Relaxed structures from a DFT study of La on Al's site in a stack of amorphous Al2O3 between TiN(001) electrodes with 5.2 more O per nm²

They can include metastable forms and reference structures, such as a clean host or a free molecule. Learned potentials proposed many of the starting structures, and made any amorphous part.

A periodic cell (Al67LaN65O114Ti65), relaxed in r2SCAN:
312
Lattice="10.79 0 0 0 10.79 0 0.1492 -0.0123 27.499" pbc="T T T"
Ti 8.823 4.14 -0.001
N 0.975 0.533 0.129
N 5.154 1.309 0.14
N 9.313 2.168 0.119
N 2.673 2.973 0.136
N 6.807 3.811 0.129
N 0.171 4.605 0.098
Ti 2.316 5.021 0.061
N 4.326 5.455 0.087
N 8.484 6.343 0.105
Ti 10.627 6.842 0.074
Ti 8.067 8.477 0.057
N 7.632 10.451 0.128
N 1.839 7.149 0.224
N 5.947 7.947 0.183
N 10.123 8.832 0.172
N 3.498 9.606 0.197
N 8.883 4.224 2.121
N 9.718 0.092 2.183
Ti 0.989 0.528 2.217
N 3.082 0.907 2.195
Ti 5.157 1.333 2.197
N 7.227 1.737 2.183
Ti 9.308 2.126 2.201
N 0.595 2.568 2.164
Ti 2.697 2.964 2.212
N 4.74 3.39 2.21
Ti 6.783 3.785 2.201
Ti 0.182 4.598 2.182
N 2.256 5.048 2.171
Ti 4.34 5.455 2.229
N 6.396 5.885 2.15
Ti 8.46 6.311 2.181
N 10.553 6.725 2.172
Ti 1.874 7.149 2.242
N 3.911 7.542 2.209
Ti 5.938 7.967 2.209
N 8.053 8.391 2.163
Ti 10.14 8.852 2.244
N 1.423 9.227 2.21
Ti 3.5 9.629 2.227
N 5.567 10.041 2.193
Ti 7.64 10.478 2.219
Ti 9.726 0.083 4.314
N 1.008 0.493 4.314
Ti 3.09 0.899 4.333
N 5.163 1.317 4.305
Ti 7.237 1.736 4.323
N 9.311 2.15 4.301
Ti 0.597 2.57 4.329
N 2.671 2.979 4.31
Ti 4.749 3.39 4.345
N 6.818 3.809 4.309
Ti 8.895 4.232 4.295
N 0.18 4.643 4.298
Ti 2.251 5.056 4.297
N 4.33 5.467 4.332
Ti 6.407 5.878 4.301
N 8.48 6.303 4.297
Ti 10.552 6.717 4.28
N 1.838 7.133 4.332
Ti 3.91 7.545 4.348
N 5.989 7.96 4.315
Ti 8.067 8.378 4.286
N 10.14 8.798 4.333
Ti 1.421 9.206 4.317
N 3.499 9.618 4.321
Ti 5.577 10.036 4.329
N 7.653 10.454 4.316
N 9.738 0.07 6.443
Ti 1.006 0.465 6.419
Ti 5.173 1.295 6.396
N 7.251 1.724 6.45
Ti 9.336 2.126 6.408
Ti 2.658 2.973 6.404
Ti 6.838 3.813 6.426
Ti 0.176 4.666 6.396
Ti 4.32 5.478 6.446
N 6.419 5.888 6.45
Ti 8.513 6.34 6.399
N 10.549 6.722 6.425
Ti 1.798 7.137 6.44
Ti 6.021 7.969 6.404
Ti 10.139 8.792 6.45
Ti 3.493 9.607 6.405
Ti 7.688 10.431 6.411
N 3.088 0.895 6.462
N 0.6 2.57 6.465
N 4.747 3.388 6.463
N 8.907 4.231 6.452
N 2.248 5.056 6.456
N 3.92 7.544 6.477
N 8.077 8.381 6.455
N 1.422 9.202 6.454
N 5.588 10.027 6.452
N 1.056 0.491 8.471
N 5.162 1.302 8.457
N 9.343 2.147 8.456
N 2.671 2.953 8.476
N 6.85 3.79 8.457
N 0.163 4.667 8.532
N 4.338 5.476 8.501
N 8.481 6.334 8.482
N 1.81 7.123 8.462
N 6.032 7.959 8.482
N 10.128 8.791 8.522
N 3.513 9.605 8.481
N 7.685 10.447 8.512
Ti 7.279 1.676 8.646
Ti 4.697 3.292 8.597
Ti 8.937 4.214 8.624
Ti 6.503 5.944 8.642
Ti 3.939 7.596 8.648
Ti 3.08 0.859 8.663
Ti 0.624 2.557 8.666
Ti 2.175 5.086 8.712
Ti 5.582 10.031 8.696
Ti 1.443 9.164 8.831
Ti 9.811 0.086 8.878
Ti 8.055 8.435 8.858
Ti 10.471 6.752 8.964
O 7.223 1.924 10.435
O 4.89 3.545 10.431
O 6.326 5.57 10.425
O 10.095 0.148 10.549
O 8.671 4.121 10.51
O 2.503 5.144 10.465
O 3.963 7.296 10.494
O 1.643 8.949 10.526
O 5.588 9.973 10.495
O 3.139 0.911 10.576
O 0.58 2.62 10.573
Al 4.411 5.49 10.615
O 10.181 6.876 10.682
Al 6.794 3.768 10.774
O 7.988 8.525 10.759
Al 10.005 3.448 11.489
Al 1.985 1.897 11.591
Al 2.709 8.057 11.614
Al 4.437 0.169 11.678
Al 9.331 7.946 11.846
Al 6.945 9.684 11.847
Al 7.386 1.501 12.212
O 2.713 3.371 12.163
Al 1.876 4.96 12.272
O 4.596 5.17 12.325
O 3.696 9.4 12.295
O 8.339 10.702 12.301
Al 10.166 0.028 12.395
O 6.039 0.342 12.489
O 9.096 2.288 12.464
O 6.42 3.116 12.457
O 0.134 4.537 12.474
O 2.103 6.705 12.523
O 10.524 9.062 12.533
Al 4.521 3.307 12.596
O 1.057 0.908 12.695
O 4.079 1.507 12.889
O 6.268 8.635 13.123
O 8.731 7.769 13.515
Al 4.63 8.874 13.69
Al 5.153 5.627 13.911
O 4.399 7.221 14.125
O 10.048 0.505 14.235
Al 9.315 2.415 14.225
Al 10.541 8.298 14.208
O 1.857 4.606 14.272
O 4.464 3.98 14.425
O 8.984 4.191 14.403
Al 10.786 4.611 14.405
O 6.778 6.077 14.359
O 1.541 8.761 14.381
Al 0.985 1.246 14.502
Al 7.227 7.95 14.47
Al 4.144 1.044 14.599
O 10.673 6.478 14.556
O 0.158 2.779 14.733
O 2.653 1.91 14.892
O 3.951 10.077 14.869
La 2.414 6.652 15.031
O 8.024 1.582 15.069
Al 2.916 3.572 15.257
Al 7.864 5.111 15.325
O 7.401 9.738 15.3
Al 8.889 10.671 15.436
Al 2.331 9.656 15.614
O 9.827 9.048 15.724
O 5.21 1.556 15.907
O 1.304 0.207 15.957
Al 6.786 2.28 16.018
O 6.128 7.9 16.111
O 6.928 3.993 16.299
O 8.566 6.325 16.414
Al 10.333 6.5 16.369
O 10.771 4.806 16.454
O 0.982 7.435 16.508
O 4.281 5.649 16.58
Al 6.808 9.343 16.905
O 2.386 3.755 17.01
O 2.911 8.829 17.117
Al 5.497 6.691 17.181
O 9.002 0.141 17.284
Al 0.639 3.652 17.55
Al 9.719 9.227 17.534
O 10.835 1.984 17.645
Al 1.29 0.659 17.69
O 3.241 0.893 17.829
Al 5.07 1.437 17.811
O 6.954 1.906 17.767
O 5.608 10.269 17.879
Al 3.592 4.769 17.954
Al 1.628 7.777 18.009
O 7.972 8.604 17.994
Al 8.257 6.818 18.139
O 10.079 7.461 18.122
O 0.628 9.703 18.078
O 4.844 3.354 18.186
Al 6.846 3.867 18.176
O 6.71 5.869 18.205
Al 4.173 9.28 18.21
Al 9.016 1.692 18.312
O 8.708 3.541 18.406
O 2.329 6.115 18.424
O 4.794 7.651 18.5
O 0.363 4.01 19.355
O 1.422 0.684 19.561
Al 3.161 1.015 19.62
O 8.994 6.125 19.708
O 4.996 1.269 19.753
Al 9.412 4.405 19.752
O 4.224 5.288 19.753
O 1.303 7.88 19.776
O 3.71 9.907 19.816
O 6.586 3.784 19.93
Al 0.849 9.803 19.888
Al 10.277 7.43 19.995
O 9.178 1.245 20.087
Al 4.825 3.321 20.138
Al 5.229 6.909 20.103
O 3.019 2.759 20.192
Al 2.671 6.331 20.16
O 9.912 9.267 20.15
Al 5.605 10.335 20.32
O 6.163 8.556 20.438
Al 1.502 3.494 20.657
O 3.696 7.491 21.069
Al 8.77 10.368 21.071
O 7.053 0.198 21.239
O 1.823 5.17 21.208
O 6.448 6.203 21.303
O 8.89 3.872 21.378
O 1.632 9.825 21.485
Al 6.844 4.394 21.551
Al 3.346 9.184 21.644
Al 9.613 2.13 21.687
O 10.594 6.876 21.715
Al 6.928 7.841 21.844
O 0.541 2.661 21.872
O 5.284 3.461 21.925
O 4.831 10.145 21.972
O 8.44 8.695 22.091
O 9.842 0.337 22.32
Al 0.91 5.778 22.555
Al 5.999 0.419 22.744
Al 0.615 10.461 22.804
Al 9.698 7.8 22.94
O 7.244 4.62 23.291
O 9.028 2.456 23.436
O 4.691 1.394 23.474
Al 4.467 3.332 23.546
O 2.728 3.526 23.45
O 6.372 7.734 23.538
O 0.192 8.876 23.541
O 3.015 9.426 23.499
O 1.605 0.925 23.563
Al 1.218 2.716 23.632
Al 8.984 4.327 23.623
O 10.911 4.574 23.616
O 1.991 6.728 23.579
O 8.96 6.423 23.743
O 4.661 5.284 23.802
O 7.314 10.628 23.826
Al 3.278 0.373 23.998
Al 6.258 5.946 23.984
Al 1.802 8.367 24.235
Al 8.534 1.064 24.44
Al 3.227 5.867 24.564
Al 6.939 9.041 24.644
O 0.682 2.873 25.443
O 4.862 3.317 25.405
O 9.726 0.239 25.453
O 9.186 4.513 25.528
Al 0.324 4.752 25.501
Al 8.731 6.452 25.531
O 3.778 7.29 25.514
O 7.446 1.804 25.608
O 6.89 6.004 25.627
O 8.229 8.281 25.607
O 5.655 9.71 25.614
O 3.248 0.751 25.679
O 2.13 5.083 25.691
O 10.621 6.548 25.74
O 1.574 9.099 25.759
Ti 4.894 3.353 27.11
Ti 9.868 0.092 27.208
Ti 7.338 1.705 27.329
Ti 0.757 2.504 27.271
Ti 3.996 7.534 27.256
Ti 5.655 9.989 27.349
Ti 3.244 0.899 27.384
Ti 6.478 5.893 27.472
Ti 1.57 9.251 27.469

A periodic cell (Al67LaN65O114Ti65), relaxed in r2SCAN:
312
Lattice="10.79 0 0 0 10.79 0 0.1492 -0.0123 27.499" pbc="T T T"
Ti 8.071 8.47 0.047
N 0.983 0.53 0.124
N 5.163 1.308 0.136
N 9.316 2.168 0.118
N 2.682 2.972 0.133
N 6.816 3.809 0.121
N 0.182 4.605 0.095
Ti 2.327 5.015 0.056
N 4.337 5.45 0.085
N 8.49 6.342 0.101
Ti 10.633 6.84 0.067
N 7.638 10.448 0.126
N 1.846 7.147 0.219
N 5.955 7.946 0.179
N 10.129 8.83 0.167
N 3.503 9.607 0.191
N 8.886 4.229 2.119
N 6.4 5.889 2.146
N 9.719 0.095 2.179
Ti 0.991 0.528 2.212
N 3.085 0.91 2.191
Ti 5.162 1.338 2.191
N 7.229 1.741 2.181
Ti 9.307 2.13 2.197
N 0.597 2.571 2.16
Ti 2.702 2.966 2.208
N 4.744 3.393 2.206
Ti 6.785 3.789 2.198
Ti 0.186 4.603 2.178
N 2.26 5.051 2.167
Ti 4.345 5.457 2.224
Ti 8.461 6.315 2.178
N 10.556 6.729 2.169
Ti 1.878 7.153 2.236
N 3.914 7.546 2.204
Ti 5.941 7.97 2.205
N 8.055 8.395 2.159
Ti 10.143 8.855 2.239
N 1.425 9.23 2.203
Ti 3.501 9.635 2.221
N 5.57 10.045 2.19
Ti 7.642 10.481 2.213
Ti 9.722 0.093 4.31
N 1.005 0.502 4.309
Ti 3.086 0.909 4.33
N 5.161 1.327 4.301
Ti 7.234 1.745 4.321
N 9.309 2.16 4.299
Ti 0.594 2.579 4.322
N 2.668 2.988 4.306
Ti 4.746 3.398 4.342
N 6.816 3.818 4.306
Ti 8.893 4.241 4.292
N 0.177 4.652 4.294
Ti 2.247 5.064 4.293
N 4.328 5.475 4.326
Ti 6.406 5.887 4.299
N 8.477 6.312 4.293
Ti 10.548 6.725 4.276
N 1.835 7.142 4.325
Ti 3.909 7.555 4.346
N 5.987 7.969 4.31
Ti 8.063 8.387 4.283
N 10.136 8.807 4.327
Ti 1.418 9.215 4.312
N 3.496 9.628 4.314
Ti 5.574 10.046 4.327
N 7.651 10.464 4.312
N 9.73 0.085 6.439
Ti 0.993 0.483 6.413
Ti 5.167 1.314 6.394
Ti 9.327 2.141 6.407
Ti 2.648 2.988 6.401
Ti 6.829 3.825 6.424
N 8.898 4.244 6.449
Ti 0.168 4.677 6.392
Ti 4.312 5.488 6.44
N 6.412 5.902 6.447
Ti 8.506 6.354 6.394
N 10.541 6.735 6.421
Ti 1.788 7.15 6.432
Ti 6.016 7.983 6.397
Ti 10.131 8.808 6.442
N 1.414 9.217 6.447
Ti 3.483 9.624 6.397
N 5.58 10.043 6.449
Ti 7.682 10.449 6.408
N 3.079 0.91 6.456
N 7.244 1.739 6.45
N 0.591 2.585 6.462
N 4.738 3.402 6.463
N 2.239 5.07 6.451
N 3.913 7.559 6.47
N 8.069 8.396 6.452
N 1.04 0.512 8.466
N 5.149 1.323 8.454
N 9.33 2.167 8.459
N 2.656 2.974 8.473
N 6.834 3.805 8.461
N 0.15 4.686 8.529
N 4.324 5.492 8.497
N 8.47 6.353 8.477
N 1.797 7.143 8.453
N 6.022 7.979 8.478
N 10.116 8.811 8.515
N 3.503 9.625 8.475
N 7.673 10.467 8.509
Ti 4.682 3.312 8.594
Ti 8.925 4.233 8.62
Ti 6.492 5.963 8.634
Ti 3.93 7.618 8.618
Ti 3.063 0.879 8.65
Ti 7.265 1.697 8.658
Ti 0.611 2.579 8.685
Ti 2.16 5.107 8.706
Ti 5.571 10.052 8.677
Ti 8.041 8.457 8.849
Ti 1.426 9.187 8.807
Ti 9.797 0.109 8.877
Ti 10.456 6.774 8.958
O 7.188 1.946 10.449
O 4.854 3.575 10.443
O 6.309 5.593 10.418
O 10.071 0.178 10.55
O 8.651 4.155 10.502
O 2.474 5.184 10.462
O 3.95 7.325 10.475
O 1.607 8.989 10.508
O 5.581 10.024 10.49
O 3.104 0.941 10.557
O 0.568 2.671 10.59
Al 4.391 5.524 10.6
O 10.162 6.906 10.677
Al 6.775 3.794 10.767
O 7.967 8.561 10.755
Al 9.984 3.506 11.499
Al 4.416 0.199 11.642
Al 1.993 1.939 11.617
Al 2.694 8.09 11.556
Al 9.303 7.973 11.833
Al 6.919 9.727 11.834
Al 7.344 1.542 12.245
O 2.664 3.449 12.189
Al 1.806 5.024 12.265
O 4.584 5.231 12.317
O 3.667 9.427 12.266
O 8.303 10.749 12.302
Al 10.136 0.069 12.392
O 5.99 0.364 12.527
O 9.054 2.353 12.456
O 6.383 3.159 12.459
O 0.068 4.621 12.506
O 2.043 6.774 12.489
Al 4.489 3.373 12.555
O 10.467 9.097 12.552
O 1.03 0.945 12.693
O 4.022 1.565 12.81
O 6.254 8.653 13.1
O 8.698 7.759 13.513
Al 4.617 8.923 13.659
Al 5.142 5.678 13.902
O 4.399 7.271 14.123
O 10.004 0.581 14.223
Al 9.254 2.495 14.21
Al 10.413 8.323 14.233
O 1.793 4.697 14.306
O 4.443 4.05 14.428
O 8.913 4.261 14.444
O 6.743 6.121 14.447
Al 4.081 1.096 14.523
Al 0.936 1.329 14.487
Al 10.722 4.676 14.492
Al 7.187 7.981 14.468
O 1.381 8.8 14.485
O 0.097 2.845 14.719
O 10.634 6.56 14.742
O 2.615 1.997 14.806
O 3.873 10.13 14.798
O 7.906 1.642 14.951
La 2.357 6.783 14.96
Al 2.877 3.644 15.225
O 7.358 9.774 15.271
Al 7.83 5.161 15.437
Al 8.831 10.743 15.391
Al 2.265 9.752 15.586
O 9.775 9.122 15.71
O 1.311 0.337 15.947
O 5.122 1.578 15.862
Al 6.694 2.315 15.953
O 6.024 8 16.143
O 6.899 4.017 16.417
O 10.629 4.745 16.52
O 8.515 6.343 16.538
Al 10.376 6.501 16.572
O 4.189 5.69 16.683
O 1.253 6.934 16.882
Al 6.767 9.426 16.89
O 2.391 3.715 16.994
O 2.82 8.901 17.027
O 8.978 0.281 17.188
Al 5.301 6.873 17.224
Al 9.695 9.34 17.494
Al 0.677 3.713 17.598
Al 1.295 0.697 17.707
O 6.849 1.823 17.68
O 0.13 2.041 17.682
Al 5.062 1.389 17.795
O 3.298 0.709 17.873
O 5.569 10.27 17.907
Al 3.626 4.622 17.987
O 10.004 7.596 18.046
O 7.959 8.798 17.992
Al 2.282 7.404 18.146
O 0.453 9.965 18.073
O 4.837 3.269 18.211
Al 6.904 3.551 18.209
Al 8.198 7.004 18.184
Al 3.973 9.542 18.159
Al 9.243 1.655 18.337
O 8.724 3.416 18.433
O 6.508 6.388 18.44
O 4.288 7.704 18.502
O 2.419 5.727 18.809
O 0.351 3.995 19.414
O 1.479 0.716 19.596
O 9.058 6.128 19.604
O 1.377 7.98 19.57
Al 3.199 1.004 19.706
Al 9.401 4.404 19.737
O 5.025 1.261 19.791
Al 0.888 9.782 19.813
O 6.649 3.767 19.913
O 4.484 5.18 19.892
Al 5.441 6.831 19.933
Al 10.419 7.434 19.858
O 3.722 9.933 19.887
O 9.25 1.196 20.09
O 3.054 2.765 20.199
Al 4.894 3.264 20.186
O 9.977 9.219 20.214
O 6.194 8.495 20.318
Al 5.629 10.263 20.29
Al 3.003 6 20.461
Al 1.497 3.425 20.684
Al 8.798 10.312 21.066
O 7.078 0.152 21.196
O 3.765 7.411 21.158
O 6.55 6.185 21.316
O 8.886 3.858 21.365
O 1.919 5.011 21.396
O 1.65 9.784 21.454
Al 6.915 4.381 21.561
O 10.664 6.834 21.618
Al 3.369 9.11 21.643
Al 9.617 2.099 21.697
Al 6.877 7.851 21.83
O 0.542 2.601 21.898
O 5.379 3.394 21.952
O 4.933 9.982 21.982
O 8.408 8.673 22.069
O 9.814 0.312 22.351
Al 0.899 5.758 22.577
Al 6.023 0.351 22.714
Al 0.613 10.423 22.747
Al 9.711 7.763 22.818
O 7.271 4.607 23.313
O 4.7 1.312 23.431
O 9.033 2.446 23.434
O 2.775 3.376 23.492
O 6.37 7.713 23.538
O 0.177 8.839 23.488
O 3.021 9.396 23.491
O 1.584 0.858 23.575
Al 4.508 3.262 23.557
Al 9.003 4.306 23.645
O 0.134 4.541 23.63
O 1.988 6.712 23.597
Al 1.233 2.651 23.653
O 9.026 6.41 23.709
O 4.657 5.249 23.788
O 7.333 10.599 23.812
Al 3.269 0.338 23.994
Al 6.256 5.926 23.966
Al 1.77 8.363 24.205
Al 8.558 1.027 24.413
Al 3.25 5.877 24.572
Al 6.948 9.019 24.633
O 4.917 3.281 25.401
O 9.738 0.222 25.456
O 0.686 2.853 25.456
O 9.198 4.513 25.531
Al 0.343 4.737 25.502
Al 8.757 6.459 25.497
O 3.825 7.277 25.523
O 7.472 1.773 25.594
O 6.906 6.002 25.611
O 8.238 8.27 25.604
O 5.674 9.703 25.61
O 3.262 0.747 25.67
O 2.152 5.066 25.683
O 10.638 6.537 25.739
O 1.571 9.08 25.741
Ti 4.911 3.345 27.107
Ti 9.873 0.085 27.206
Ti 7.352 1.703 27.311
Ti 0.759 2.5 27.282
Ti 4.01 7.534 27.261
Ti 5.664 9.991 27.339
Ti 3.25 0.898 27.374
Ti 8.977 4.134 27.495
Ti 6.492 5.893 27.451
Ti 1.578 9.248 27.452

A periodic cell (Al68N65O114Ti65), relaxed in r2SCAN:
312
Lattice="10.79 0 0 0 10.79 0 0.1492 -0.0123 27.499" pbc="T T T"
Ti 8.838 4.153 -0.002
N 0.985 0.532 0.13
N 5.163 1.311 0.145
N 9.32 2.172 0.129
N 2.681 2.972 0.141
N 6.816 3.813 0.131
N 0.185 4.602 0.102
Ti 2.325 5.018 0.067
N 4.339 5.451 0.095
N 8.494 6.341 0.112
Ti 10.631 6.837 0.079
Ti 8.072 8.469 0.055
N 7.638 10.452 0.139
N 1.847 7.148 0.233
N 5.956 7.947 0.19
N 10.13 8.832 0.178
N 3.505 9.609 0.198
N 8.884 4.231 2.132
N 9.716 0.098 2.196
Ti 0.989 0.531 2.225
N 3.082 0.913 2.205
Ti 5.156 1.34 2.205
N 7.226 1.744 2.197
Ti 9.307 2.134 2.211
N 0.594 2.573 2.18
Ti 2.697 2.967 2.223
N 4.741 3.396 2.228
Ti 6.783 3.793 2.212
Ti 0.184 4.603 2.196
N 2.257 5.053 2.183
Ti 4.343 5.458 2.238
N 6.397 5.891 2.161
Ti 8.458 6.316 2.194
N 10.553 6.73 2.186
N 3.911 7.548 2.222
Ti 5.938 7.972 2.22
N 8.052 8.397 2.174
N 1.423 9.233 2.217
Ti 3.497 9.639 2.234
N 5.566 10.048 2.207
Ti 7.637 10.484 2.229
Ti 1.874 7.157 2.252
Ti 10.141 8.858 2.254
Ti 9.714 0.097 4.331
N 0.998 0.505 4.328
N 5.153 1.33 4.325
Ti 7.226 1.749 4.343
N 9.301 2.163 4.321
Ti 0.588 2.581 4.345
N 2.661 2.991 4.329
N 6.808 3.822 4.328
Ti 8.885 4.243 4.314
N 0.17 4.655 4.317
Ti 2.241 5.067 4.314
N 4.321 5.478 4.347
Ti 6.398 5.89 4.322
N 8.47 6.315 4.315
Ti 10.54 6.728 4.297
N 1.828 7.144 4.346
N 5.979 7.972 4.332
Ti 8.054 8.39 4.303
N 10.128 8.81 4.347
Ti 1.411 9.219 4.334
N 3.489 9.631 4.335
Ti 5.566 10.05 4.348
N 7.642 10.467 4.334
Ti 3.08 0.913 4.351
Ti 4.739 3.402 4.366
Ti 3.902 7.558 4.368
Ti 0.985 0.489 6.438
Ti 5.154 1.319 6.427
Ti 9.315 2.146 6.436
Ti 2.642 2.994 6.431
Ti 0.159 4.681 6.422
Ti 8.491 6.355 6.424
N 10.529 6.738 6.446
Ti 6.003 7.986 6.425
Ti 3.477 9.628 6.425
Ti 7.662 10.453 6.434
N 9.716 0.089 6.463
N 3.069 0.915 6.484
N 7.231 1.744 6.479
N 0.582 2.589 6.488
N 4.728 3.407 6.498
Ti 6.815 3.83 6.452
N 8.887 4.248 6.477
N 2.229 5.073 6.482
Ti 4.302 5.492 6.468
N 6.399 5.905 6.477
Ti 1.778 7.15 6.457
N 3.901 7.562 6.498
N 8.054 8.399 6.477
Ti 10.114 8.81 6.466
N 1.402 9.22 6.471
N 5.567 10.047 6.477
N 1.024 0.515 8.493
N 5.136 1.329 8.492
N 9.317 2.174 8.486
N 2.648 2.984 8.511
N 6.817 3.816 8.502
N 4.311 5.5 8.531
N 8.45 6.355 8.507
N 1.784 7.142 8.482
N 6 7.98 8.512
N 10.092 8.816 8.538
N 3.485 9.628 8.501
N 7.647 10.469 8.543
N 0.139 4.692 8.564
Ti 3.057 0.884 8.691
Ti 7.239 1.701 8.696
Ti 0.607 2.579 8.718
Ti 4.668 3.338 8.651
Ti 8.912 4.235 8.655
Ti 6.467 5.959 8.684
Ti 3.914 7.61 8.658
Ti 5.548 10.051 8.738
Ti 2.156 5.118 8.755
Ti 1.407 9.196 8.815
Ti 9.772 0.115 8.894
Ti 8.008 8.46 8.885
Ti 10.433 6.783 8.986
O 7.17 1.948 10.486
O 4.833 3.619 10.513
O 8.651 4.158 10.545
O 2.469 5.212 10.526
O 6.288 5.607 10.486
O 3.906 7.333 10.529
O 1.557 8.993 10.521
O 5.516 9.983 10.546
O 10.013 0.195 10.572
O 3.099 0.927 10.593
O 0.59 2.665 10.618
Al 4.396 5.549 10.731
O 10.121 6.924 10.706
Al 6.769 3.798 10.827
O 7.881 8.552 10.8
Al 10.007 3.5 11.514
Al 2.625 8.104 11.581
Al 4.366 0.156 11.724
Al 2.021 1.934 11.676
Al 9.237 7.989 11.841
Al 6.823 9.673 11.941
Al 7.313 1.512 12.28
O 2.659 3.452 12.272
Al 1.866 5.047 12.308
O 3.586 9.392 12.344
Al 10.089 0.112 12.403
O 9.075 2.313 12.445
O 8.25 10.704 12.369
O 6.373 3.143 12.505
O 0.126 4.607 12.52
O 4.488 5.295 12.477
O 5.952 0.352 12.563
O 1.958 6.825 12.588
O 10.414 9.121 12.551
O 1.025 0.929 12.708
Al 4.49 3.381 12.655
O 3.96 1.534 12.864
O 6.039 8.574 13.205
O 8.612 7.766 13.516
Al 4.39 8.784 13.804
O 10.006 0.629 14.237
Al 9.266 2.523 14.2
Al 4.839 5.688 14.208
Al 10.384 8.348 14.181
O 8.922 4.301 14.389
Al 10.753 4.7 14.436
O 1.904 4.995 14.363
O 3.823 7.2 14.413
O 1.434 8.628 14.431
Al 0.946 1.337 14.497
O 4.436 3.929 14.479
O 6.543 6.14 14.527
Al 1.933 6.877 14.518
Al 7.111 7.98 14.505
Al 4.002 1.092 14.594
O 10.706 6.585 14.571
O 0.138 2.897 14.658
O 7.905 1.66 14.919
O 2.568 2.064 14.858
O 3.803 10.117 14.855
Al 2.836 3.738 15.248
O 7.383 9.767 15.272
Al 7.784 5.181 15.358
Al 8.826 10.764 15.37
Al 2.225 9.614 15.59
O 9.832 9.149 15.655
O 1.325 0.259 15.89
O 5.135 1.523 15.868
Al 6.682 2.312 15.926
O 5.984 8.058 16.117
O 6.946 4.005 16.384
O 8.595 6.372 16.383
Al 10.537 6.518 16.42
O 1.544 6.879 16.361
O 10.705 4.771 16.464
O 4.373 5.557 16.581
Al 6.813 9.427 16.903
O 2.42 3.694 17.004
O 2.765 8.964 17.122
O 8.987 0.262 17.166
Al 5.351 6.83 17.151
Al 9.752 9.327 17.436
O 0.172 2.029 17.62
Al 0.714 3.714 17.569
Al 1.36 0.684 17.659
O 6.876 1.812 17.651
Al 5.086 1.38 17.788
O 3.328 0.741 17.857
Al 3.692 4.618 17.922
Al 2.257 7.366 17.868
O 10.199 7.542 17.891
O 8.06 8.73 17.924
O 0.473 9.973 18.037
O 5.619 10.246 17.952
Al 8.292 6.943 18.058
O 4.876 3.247 18.192
Al 6.929 3.542 18.177
Al 4.026 9.474 18.177
Al 9.286 1.645 18.299
O 8.757 3.406 18.399
O 6.593 6.369 18.356
O 4.357 7.659 18.422
O 2.405 5.743 18.615
O 0.381 3.984 19.375
O 1.45 7.906 19.445
O 9.143 6.129 19.496
O 1.514 0.684 19.571
Al 3.229 1.003 19.68
Al 9.435 4.394 19.698
O 5.055 1.261 19.789
O 4.454 5.213 19.769
Al 10.49 7.4 19.79
Al 0.948 9.744 19.755
O 6.665 3.789 19.88
Al 5.49 6.817 19.855
O 3.764 9.928 19.877
O 9.286 1.187 20.047
Al 4.905 3.28 20.149
O 10.024 9.171 20.138
O 3.079 2.761 20.182
Al 2.954 6.118 20.279
O 6.228 8.491 20.263
Al 5.67 10.266 20.253
Al 1.539 3.451 20.652
Al 8.85 10.291 21.014
O 3.791 7.42 21.101
O 7.125 0.143 21.168
O 8.912 3.861 21.328
O 1.953 5.072 21.285
O 6.578 6.187 21.257
O 1.68 9.715 21.408
Al 6.937 4.391 21.529
O 10.7 6.828 21.574
Al 3.417 9.1 21.616
Al 9.655 2.087 21.661
Al 6.896 7.856 21.786
O 0.571 2.632 21.866
O 5.387 3.431 21.919
O 8.443 8.666 22.018
O 4.989 9.958 21.967
O 9.88 0.299 22.281
Al 0.959 5.759 22.53
Al 6.061 0.35 22.683
Al 0.667 10.408 22.697
Al 9.746 7.758 22.775
O 7.302 4.62 23.283
O 4.73 1.32 23.399
O 9.061 2.436 23.407
O 1.624 0.868 23.522
Al 4.526 3.284 23.53
O 2.789 3.418 23.463
O 6.41 7.713 23.51
O 0.209 8.837 23.46
O 3.042 9.408 23.47
Al 1.256 2.664 23.623
Al 9.035 4.312 23.619
O 0.167 4.557 23.602
O 2.019 6.711 23.583
O 9.057 6.423 23.694
O 4.689 5.254 23.796
O 7.362 10.607 23.802
Al 3.302 0.348 23.977
Al 6.288 5.931 23.959
Al 1.797 8.365 24.192
Al 8.562 1.049 24.425
Al 3.269 5.871 24.569
Al 6.97 9.023 24.619
O 0.704 2.857 25.439
O 4.91 3.278 25.395
O 9.74 0.235 25.466
O 9.219 4.516 25.515
Al 0.359 4.747 25.485
Al 8.776 6.467 25.483
O 3.834 7.275 25.527
O 7.477 1.791 25.602
O 6.926 6.003 25.607
O 8.246 8.272 25.61
O 5.698 9.702 25.609
O 3.271 0.749 25.66
O 2.165 5.073 25.688
O 10.649 6.542 25.748
O 1.584 9.07 25.737
Ti 4.909 3.347 27.102
Ti 9.873 0.09 27.216
Ti 7.352 1.71 27.323
Ti 0.763 2.505 27.268
Ti 4.012 7.532 27.267
Ti 5.669 9.99 27.339
Ti 3.251 0.896 27.368
Ti 1.578 9.246 27.449
Ti 6.5 5.893 27.452
